Calculations on CeLaFe2Pb2 [P4mm] with PET-OMat-S (machine-learned potential) yield a compression modulus of 48 GPa.
Calculations on GaNbC2 [P63mc] with PET-OMat-S+D3(BJ) (machine-learned potential) yield a compression modulus of 155 GPa.
Calculations on spinel HgAl2Se4 with r2SCAN yield a compression modulus of 71 GPa. Experiment gives HgAl2Se4 (defect chalcopyrite, I-4) a bulk modulus of 66 GPa (second-order Birch-Murnaghan fit, high-pressure X-ray diffraction).
With PBE, we obtain for Cd4SeTe3 [P-4m2] a compression modulus of 37 GPa.
Calculations on CuAlSSe [Pmm2] with PBEsol yield a compression modulus of 82 GPa.
Calculations on zincblende SiGe with PBE yield a compression modulus of 75 GPa.
With PBEsol, we obtain for TaBSi2 [P3m1] a compression modulus of 169 GPa.
Calculations on CdZnSe2 [P-4m2] with PBEsol yield a compression modulus of 58 GPa.
With PET-OMat-S (machine-learned potential), we obtain for Ga2AlP2As [P3m1] a compression modulus of 72 GPa.
Calculations on PdNiGe2 [P21/m] with PET-OMat-S (machine-learned potential) yield a compression modulus of 124 GPa.
With PET-OMat-S (machine-learned potential), we obtain for cubic SrHfO3 [Pm-3m] a compression modulus of 162 GPa.
With SevenNet-l3i5 (machine-learned potential), we obtain for CsAlF4 (cesium tetrafluoroaluminate) [I-4m2] a compression modulus of 13 GPa.